formula  symmetry  system  theory  result
TaNi  Pm3̄m  fixed TaCu cell  MS2  magnetic moment per atom 0.3 Bohr magnetons per atom
Pb₄Sn₂S₃Se₃  Cm  -  HSE06  calculated band gap 0.6 eV